First-principles data

LAK on r2SCAN geometries gives an O atom (bonded to 2 Ga and 1 Zn; 2.54 Å from the defect) at interstitial H (charge -1; as H on metal; nearest metals Ga at 1.7 Å, Ga at 1.8 Å, Ga at 2.7 Å, Ga at 2.9 Å and Zn at 3.2 Å) in amorphous 1:4:1 indium-gallium-zinc oxide (remark: such values missed their lab check; a learned potential made the glass; usually not the lowest form at this charge) an electric quadrupole coupling constant C_Q of the O-17 nucleus of 5.02 MHz.

rev-vdW-DF2 predicts that an adlayer of SiCl on Rh(100) (1.16 nm² cell) (remark: lies above a mixture of thinner and denser layers in rev-vdW-DF2) has an adsorbate formation energy, averaged over all adsorbates at 3.4/nm², with respect to SiH₄(g), HCl(g) and H₂(g) of -3.65 eV and an adsorbate formation energy, averaged over all adsorbates at 5.2/nm², with respect to SiH₄(g), HCl(g) and H₂(g) of -3.69 eV.

PBEsol predicts that the band of the O-H stretch of weakly hydrogen-bonded OH bonded to Si (the lower in wavenumber of 2 such; 2 modes per cell) at the reacting site before the step O-H* + MoCl5 → O-MoCl4* + HCl on α-cristobalite SiO2(101) with 4.9 single silanols per nm² (1.6 nm² cell) (remark: not checked against measurements; rough, from few k-points) has an in-plane IR intensity per cell (x + y) of 1100 km/mol.

harmonic transition-state theory on r2SCAN+rVV10//rev-vdW-DF2 predicts that the reaction Al(CH3)2Cl* → Al(CH3)Cl* + CH3* on Al-terminated RuAl(100) precovered with 2.5 (EtCp) per nm² (1.61 nm² cell) (remark: the same calculation in rev-vdW-DF2 missed its lab check on clean surfaces' barriers; the barrier may be too high, as the path starts above the reactants' lowest state; the saddle has no imaginary mode on a rigid slab; the layer rearranges into a higher form than its reference, and a lower one may exist; the search may have missed a lower arrangement of the layer; may be too fast, as any rise to the separated fragments isn't counted) has a log₁₀ of the forward rate constant k_f (s⁻¹) at 200 °C of -1.4, a log₁₀ of the forward rate constant k_f (s⁻¹) at 300 °C of 1.1, a log₁₀ of the forward rate constant k_f (s⁻¹) at 400 °C of 2.8 and a log10 of the reactive sticking coefficient at 300 °C, neglecting site blocking by the layer of -9.2.